Calculated properties

compound  space group  case  theory  remark  calculated band gap [eV]  experiment
Cd3HgSb4As3P  R3m  -  HISS  -  0.00  -
tetragonal Zn4SSe2Te  P-4m2, tetragonal  -  r²SCAN  -  1.65  -
orthorhombic VNbZr2N4  Pmm2, orthorhombic  -  HSE  -  0.00  -
ZrS2  P63mc  +1.2% uniaxial strain along [0001]  DD-r²SCANH  doubtful: the step to a band edge, which was taken from another method's bands, may not hold here  2.05  ZrS2 (P-3m1): band gap 1.68 eV (n-type)
RbTlCu2I4  I222  -  HSE  -  3.83  -
SiCl4  I-42m  -  HSE06+D3  -  7.20  -
TaNb3V4Al4  Pmm2  +0.5% biaxial strain in the (001) plane  HSE  -  0.00  -
Zn5CdTe5Se  Cm  -  BLYP  -  0.63  -
MgAg2SnSe4  I-42m  -  HSE  -  1.02  -
monoclinic ZrSSe  P21/m, monoclinic  biaxial ε_∥ = +0.75%, (100) plane  GW (G0W0 from PBE)  -  1.45  ZrSSe (P-3m1): band gap 1.46 eV (single crystal, n-type, approximate)
trigonal Mg2K2Si2O7  P-31m, trigonal  at 1.5 GPa  mTASK  -  8.68  -
cubic SnNi  P213, cubic  -  WC  -  0.00  -
Mo2NbSb  P42/mmc  -  r²SCAN  -  0.00  -
tetragonal Zn4MgSe2Te3  I-4m2, tetragonal  uniaxial strain ε = +1.2% along [001]  r²SCAN  -  1.67  -
orthorhombic PtIrFeV  Pmmm, orthorhombic  -  PBEsol+SOC  doubtful  0.00  -
Rh  R-3m  -  HSE  -  0.00  Rh (Fm-3m): band gap 0 eV (a metal, no gap)